mBEEF predicts that FrTlBr2 in R-3m has a volume per atom of 45.7 Å³ per atom. DFT-HSE06 gives SrBaZnN2 in I4mm a volume per atom of 20.9 Å³ per atom. DFT-PBEsol gives PtLaSb in Cmcm a volume per atom of 24.6 Å³ per atom. DFT-r2SCAN gives VCuSe2 in P63mc a volume per atom of 17.4 Å³ per atom.